DFT results

Task: estimate the RPBE//rev-vdW-DF2 result for iodine adatom on the (111) surface of rhodium (remark: the same calculation in rev-vdW-DF2 missed its lab check on binding energies).
Answer: adsorption free energy in the harmonic approximation at 200 °C and 10 Pa -1.63 eV, adsorption free energy in the harmonic approximation at 300 °C and 10 Pa -1.42 eV and adsorption free energy in the harmonic approximation at 400 °C and 10 Pa -1.21 eV

Task: estimate the RPBE//rev-vdW-DF2 result for CH2CHCHCH2 adspecies on the Si termination of tetragonal MoSi2(112) (remark: the same calculation in rev-vdW-DF2 missed its lab check on binding energies).
Answer: adsorption free energy in the harmonic approximation at 200 °C and 10 Pa -0.02 eV, adsorption free energy in the harmonic approximation at 300 °C and 10 Pa 0.26 eV and adsorption free energy in the harmonic approximation at 400 °C and 10 Pa 0.55 eV

Task: estimate the r²SCAN+rVV10//rev-vdW-DF2 result for MoOF2 adsorbed on the Mo(110) surface (remark: the same calculation in rev-vdW-DF2 missed its lab check on binding energies; some starts fell apart, so it may be short-lived).
Answer: adsorption free energy in the harmonic approximation at 200 °C and 10 Pa -3.20 eV, adsorption free energy in the harmonic approximation at 300 °C and 10 Pa -2.91 eV and adsorption free energy in the harmonic approximation at 400 °C and 10 Pa -2.63 eV

Q: What does r²SCAN+rVV10//rev-vdW-DF2 give for CH3C(O)NCH2 adsorbed on the Ru(0001) surface (remark: the same calculation in rev-vdW-DF2 missed its lab check on binding energies)?
A: The adsorption free energy in the harmonic approximation at 200 °C and 10 Pa is -1.78 eV, the adsorption free energy in the harmonic approximation at 300 °C and 10 Pa is -1.48 eV and the adsorption free energy in the harmonic approximation at 400 °C and 10 Pa is -1.18 eV.